ZnO (Pbca), La at the Zn position by a hydrogen-like model (on r2SCAN's band mass) (remark: a hydrogen-like estimate) -> lanthanum donor binding energy below the conduction band edge with the HSE06 hybrid functional 0.04 eV, deepest defect transition level measured from the nearer of the VBM and CBM (HSE06) 0.04 eV
Ca2CdO3 (Fddd), La at the Ca position by a hydrogen-like model (on r2SCAN's band mass) (remark: a hydrogen-like estimate) -> lanthanum donor binding energy below the conduction band edge with the HSE06 hybrid functional 0.02 eV, deepest defect transition level measured from the nearer of the VBM and CBM (HSE06) 0.02 eV